Simulation summary

RhPd$_8$Pt$_2$ (C2/m); DFT (r2SCAN); bandgap calculated with spin–orbit coupling (SOC): 0.00 eV
RbCeCl$_5$ (C2/c); r²SCAN with spin–orbit coupling; magnitude of the valence-band spin splitting: 0.00 meV; valence-band linear Rashba/Dresselhaus spin-splitting coefficient: 0.00 eV Å; magnitude of the conduction-band spin splitting: 0.00 meV; spin-splitting strength α in the conduction band: 0.00 eV Å
Ba$_2$Au$_7$Zn$_{12}$ (P$\bar{6}$); DFT (r2SCAN); shortest Au–Zn distance: 2.54 Å; shortest Zn–Zn distance: 2.68 Å; shortest Ba–Zn distance: 3.33 Å
LiTl$_2$MoCl$_6$ (R$\bar{3}$m); hybrid DFT (HSE06); largest absolute integrated magnetization in any Mo atomic sphere: 2.07 μ_B
Ca3AcTi4O12 (Pm); hybrid DFT (HSE06); calculated band gap: 0.0 eV
Rb$_8$O$_3$Cl$_2$ (C2/m); r²SCAN+rVV10 shifted to the HSE06 gap; n$_∞$: 1.65; electronic part of the relative permittivity (ε$_{el}$): 2.74; index of refraction at 589 nm: 1.80; birefringence Δn at long wavelengths: 0.025; Δn(589 nm): 0.075; photon energy hν at the 1 per micron onset of direct absorption: 2.21 eV
Na$_2$BiNpO$_6$ (P2$_1$/c); r²SCAN with spin–orbit coupling; r2SCAN-calculated gap including spin-orbit effects: 0.36 eV
Ga$_2$Ge$_2$O$_7$ (C2/m); DFT (r2SCAN); bandgap pressure coefficient α$_P$: 49.9 meV/GPa; calculated hydrostatic deformation potential of the gap (dE_g/dlnV): -8.62 eV; calculated hydrostatic deformation potential of the lowest direct gap (dE/d ln V): -8.71 eV; bulk modulus −V(∂P/∂V): 173 GPa
Ba3Ag3Sn (C2/m); DFT (r2SCAN); Fermi-level density of states g(E$_F$) in the presence of SOC: 0.49 per eV per atom
La$_3$Pt$_2$Au$_3$ (Cmcm); DFT (r2SCAN); shortest Pt–Au distance: 2.78 Å; shortest La–Au distance: 2.98 Å; shortest La–Pt distance: 3.05 Å
Ti$_2$TaPt (P4$_2$/mmc); DFT (r2SCAN); calculated band gap: 0.0 eV
KSb4O6I (P6/mmm); DFT (r2SCAN); hole effective mass m$_h$* in the (001) plane: 0.65 m0; c-axis hole mass m$_h$,c: 3.3 m0
Rb$_2$(N$_3$)Br (P4/mbm); r²SCAN+rVV10 shifted to the HSE06 gap; n$_∞$: 1.72; electronic part of the relative permittivity (ε$_{el}$): 2.96; index of refraction at 589 nm: 1.75; birefringence Δn at long wavelengths: 0.204; Δn(589 nm): 0.226; ν$_d$: 32
Pt3ZnB (C2/m); DFT (r2SCAN); average Bader charge of Pt: -0.37 e; average Bader charge of Zn: 0.64 e; average Bader charge of B: 0.48 e
BaSn$_2$BrF$_5$ (P4/nmm); hybrid DFT (HSE06); calculated smallest valence-to-conduction band separation at the same k-point: 3.81 eV; bandgap calculated with spin–orbit coupling (SOC): 3.42 eV; calculated lowest direct bandgap including spin-orbit interaction: 3.76 eV
Ti$_5$CN$_4$ (Immm); DFT (r2SCAN); titanium 3d density of states at the Fermi energy per eV per titanium atom: 0.62; carbon 2p density of states at the Fermi energy per eV per carbon atom: 0.12; nitrogen 2p density of states at the Fermi energy per eV per nitrogen atom: 0.10
AgCuCdSiTe4 (I-4); r²SCAN+rVV10; 4d orbital population per Ag atom (occupied states): 9.9; occupied Ag 4d band center relative to the valence band maximum: -4.14 eV; 3d orbital population per Cu atom (occupied states): 9.8; occupied Cu 3d band center relative to the valence band maximum: -2.19 eV; 4d orbital population per Cd atom (occupied states): 10; occupied Cd 4d band center relative to the valence band maximum: -9.01 eV
(NH4)2PaF7 (P21/c); r²SCAN+rVV10; shear modulus: 14.5 GPa; E: 38.8 GPa; Poisson ratio: 0.34; crystal density: 4.11 g/cc; bulk modulus −V(∂P/∂V): 38.5 GPa; A^U: 1.2
Zr$_5$Ru$_4$Cu (P4/mmm); DFT (r2SCAN); E$_{form}$: -0.6 eV atom⁻¹
SrThF6 (Fm-3m); r²SCAN shifted to the HSE06 gap; n$_∞$: 1.35; electronic part of the relative permittivity (ε$_{el}$): 1.82; index of refraction at 589 nm: 1.35; ν$_d$: 84; photon energy hν at the 1 per micron onset of direct absorption: 9.41 eV; calculated optical absorption onset relative to E$_g$: 0.72 eV
Ag8GeTe6 (Pmn21); r²SCAN+rVV10; splitting of the top two valence bands: 0.00 eV
Mn3CoAsP3 (Pm); DFT (r2SCAN); average volume per atom: 13 Å3/atom
La2CoRh (Amm2); DFT (r2SCAN); electric field gradient V$_{zz}$ at Co: 1.39 ×10²¹ V/m²; (V$_{xx}$ − V$_{yy}$)/V$_{zz}$ at the Co site: 0.46; size of the Co NMR quadrupolar coupling C$_Q$: 14.2 MHz; highest-frequency Co NQR line: 2.97 MHz; electric field gradient V$_{zz}$ at Rh: -7.67 ×10²¹ V/m²; (V$_{xx}$ − V$_{yy}$)/V$_{zz}$ at the Rh site: 0.80
BiSc4TeSe2 (P2/m); DFT (r2SCAN); volume-specific absorption cross-section σ$_{abs}$/V of a small sphere in H₂O (400–700 nm): 18 μm²/μm³; volume-specific absorption cross-section σ$_{abs}$/V of a small sphere in H₂O (700–1350 nm): 11 μm²/μm³
CoPt$_3$ (Cmmm); DFT (r2SCAN) (remark: metallic, and in good metals electrons carry most of the heat); Pugh ratio (K/G): 2.48; longitudinal elastic wave velocity (v$_l$): 4.53 km s⁻¹; shear sound velocity: 2.32 km s⁻¹; v$_m$: 2.60 km s⁻¹; T$_{Debye}$: 317 K; minimum lattice thermal conductivity: 0.86 W/(m K)
BaSnV$_2$O$_8$ (P$\bar{3}$); DFT (r2SCAN); splitting of the top two valence bands: 0.00 eV
La4CoPdI2 (P2/m); r²SCAN+rVV10; real dielectric function ε$_1$(633 nm): 4.3; dielectric loss factor ε″ at 633 nm wavelength: 7.7
CsK3Zn2H8 (P-3m1); DFT (r2SCAN); 1s orbital population per H atom (occupied states): 1.6; occupied H 1s band center relative to the valence band maximum: -1.29 eV
Li$_2$HgCl$_4$ (P$\bar{4}$2m); r²SCAN+rVV10 shifted to the HSE06 gap; photon energy hν at the 1 per micron onset of direct absorption: 4.13 eV; calculated optical absorption onset relative to E$_g$: 0.02 eV; photon energy hν at the 10 per micron onset of direct absorption: 4.65 eV; direct absorption coefficient at 589 nm: 0.00 per μm; ideal solar cell efficiency for a 0.5 μm thick absorber with direct absorption only: 0.0 %
Na4Pt3O8 (R-3m); r²SCAN shifted to the HSE06 gap; n$_∞$: 2.13; electronic part of the relative permittivity (ε$_{el}$): 4.55; index of refraction at 589 nm: 2.22; birefringence Δn at long wavelengths: 0.232; Δn(589 nm): 0.262; ν$_d$: 18
La3Rh2Pd2Ge4 (Immm); DFT (r2SCAN); real dielectric function ε$_1$(633 nm): 2.2; dielectric loss factor ε″ at 633 nm wavelength: 12
Nb$_3$Pd$_2$ (I4/mmm); DFT (r2SCAN); average volume per atom: 17 Å3/atom